Calculated properties

r²SCAN+rVV10 fit to orders, Monte Carlo gives orthorhombic CrSeBr (chromium selenide bromide) [No. 59] (transition: Curie) a Curie temperature from exchange parameters fitted to energies of magnetic configurations of 195 K.